DFT results

r2SCAN predicts that a Ga atom (bonded to 4 O; 3.58 Å from the defect) at an O vacancy holding one H (charge -1; as H on metal; the missing O was bonded to 2 In and 1 Ga; nearest metals Ga at 1.6 Å, In at 2.1 Å, In at 2.7 Å, Ga at 3.5 Å and Ga at 3.6 Å) in amorphous InGaZnO4 (cooled at 270 K/ps) (remark: not checked against measurements; a learned potential made the glass; it may ionize in a larger cell; metals trap two of the electrons, and in HSE06 such forms are almost never as stable as charge +1; without the cell's charged background, about 0.2 eV higher per unit of positive charge; with the core hole its sign may differ) has a ΔE_B(Ga 1s, initial state) with respect to the pristine-film Ga average of 0.07 eV and a defect-induced initial-state shift in the Ga 1s binding energy of the same atom of -0.18 eV.
r2SCAN predicts that a Ga atom (bonded to 4 O; 3.65 Å from the defect) at interstitial H (charge +1; as a hydroxyl; nearest metals Ga at 2.4 Å, Ga at 2.5 Å, Ga at 3.0 Å, Ga at 3.3 Å and Ga at 3.4 Å) in amorphous Ga2O3 (remark: not checked against measurements; a learned potential made the glass; without the cell's charged background, about 0.2 eV higher per unit of positive charge; with the core hole its sign may differ) has a ΔE_B(Ga 1s, initial state) with respect to the pristine-film Ga average of 0.22 eV and a defect-induced initial-state shift in the Ga 1s binding energy of the same atom of 0.01 eV.
r2SCAN predicts that a Ga atom (bonded to 4 O; 3.78 Å from the defect) at an O vacancy holding one H (charge +1; as H on metal; the missing O was bonded to 1 Ga and 3 Zn; nearest metals Zn at 1.7 Å, Zn at 1.8 Å, Zn at 2.6 Å, Ga at 3.2 Å and Ga at 3.2 Å) in a-GaZnO (Ga:Zn = 1:1) (remark: not checked against measurements; a learned potential made the glass; includes a lasting rearrangement of the glass; without the cell's charged background, about 0.2 eV higher per unit of positive charge; with the core hole its sign may differ) has a ΔE_B(Ga 1s, initial state) with respect to the pristine-film Ga average of 0.42 eV and a defect-induced initial-state shift in the Ga 1s binding energy of the same atom of 0.17 eV.
r2SCAN gives a Ga atom (bonded to 4 O; 3.47 Å from the defect) at an O vacancy (charge +2; the missing O was bonded to 2 In and 1 Ga; nearest metals In at 2.2 Å, In at 2.2 Å, Ga at 2.3 Å, Ga at 3.5 Å and Ga at 3.5 Å) in amorphous In-Ga oxide (In:Ga = 1:1) (remark: not checked against measurements; a learned potential made the glass; without the cell's charged background, about 0.2 eV higher per unit of positive charge; with the core hole its sign may differ) a ΔE_B(Ga 1s, initial state) with respect to the pristine-film Ga average of 0.43 eV and a defect-induced initial-state shift in the Ga 1s binding energy of the same atom of 0.22 eV.
r2SCAN predicts that a Ga atom (bonded to 4 O; 3.71 Å from the defect) at interstitial H (charge +1; as a hydroxyl; nearest metals Ga at 2.4 Å, Zn at 2.5 Å, Zn at 2.8 Å, Zn at 2.9 Å and Zn at 2.9 Å) in amorphous In-Ga-Zn oxide (In:Ga:Zn = 1:3:2) (remark: not checked against measurements; a learned potential made the glass; without the cell's charged background, about 0.2 eV higher per unit of positive charge; with the core hole its sign may differ) has a ΔE_B(Ga 1s, initial state) with respect to the pristine-film Ga average of 0.06 eV and a defect-induced initial-state shift in the Ga 1s binding energy of the same atom of 0.06 eV.
r2SCAN gives a Ga atom (bonded to 4 O; 3.67 Å from the defect) at interstitial H (charge +1; as a hydroxyl; nearest metals Ga at 2.4 Å, In at 2.6 Å, In at 2.6 Å, Zn at 2.7 Å and Zn at 2.9 Å) in amorphous In-Ga-Zn oxide (In:Ga:Zn = 1:3:6) (remark: not checked against measurements; a learned potential made the glass; without the cell's charged background, about 0.2 eV higher per unit of positive charge; with the core hole its sign may differ) a ΔE_B(Ga 1s, initial state) with respect to the pristine-film Ga average of 0.05 eV and a defect-induced initial-state shift in the Ga 1s binding energy of the same atom of 0.13 eV.
r2SCAN predicts that a Ga atom (bonded to 5 O; 2.62 Å from the defect) at interstitial H (charge -1; as a hydroxyl; nearest metals Ga at 2.5 Å, Ga at 2.6 Å, Ga at 2.6 Å, Ga at 2.6 Å and In at 2.6 Å) in a-InGaZnO (In:Ga:Zn = 1:2:1) (remark: not checked against measurements; a learned potential made the glass; metals trap two of the electrons, and in HSE06 such forms are almost never as stable as charge +1; without the cell's charged background, about 0.2 eV higher per unit of positive charge; with the core hole its sign may differ) has a ΔE_B(Ga 1s, initial state) with respect to the pristine-film Ga average of 0.14 eV and a defect-induced initial-state shift in the Ga 1s binding energy of the same atom of 0.07 eV.
r2SCAN gives a Ga atom (with a share of the trapped electrons; neighbours O at 1.88, 1.90 and 1.93 Å; nearest metal In at 2.69 Å; 1.7 Å from the defect) at an O vacancy holding one H (charge -1; as H on metal; the missing O was bonded to 1 In and 2 Ga; nearest metals Ga at 1.7 Å, Ga at 1.9 Å, In at 2.0 Å, In at 3.2 Å and Ga at 3.2 Å) in a-InGaO (In:Ga = 3:1) (remark: not checked against measurements; a learned potential made the glass; it may ionize in a larger cell; metals trap two of the electrons, and in HSE06 such forms are almost never as stable as charge +1; without the cell's charged background, about 0.2 eV higher per unit of positive charge; with the core hole its sign may differ) a ΔE_B(Ga 1s, initial state) with respect to the pristine-film Ga average of -0.09 eV and a defect-induced initial-state shift in the Ga 1s binding energy of the same atom of -0.10 eV.
r2SCAN gives a Ga atom (neighbours O at 1.86, 1.90 and 1.99 Å; H at 1.57 Å; nearest metal Ga at 3.06 Å; 1.57 Å from the defect) at an O vacancy holding two H (charge 0; as two H on metals; the missing O was bonded to 3 Ga; nearest metals Ga at 1.6 Å, Ga at 2.2 Å, Ga at 3.1 Å, Zn at 3.2 Å and Ga at 3.3 Å) in a-GaZnO (Ga:Zn = 2:1) (remark: not checked against measurements; a learned potential made the glass; with the core hole its sign may differ) a ΔE_B(Ga 1s, initial state) with respect to the pristine-film Ga average of 0.23 eV and a defect-induced initial-state shift in the Ga 1s binding energy of the same atom of -0.07 eV.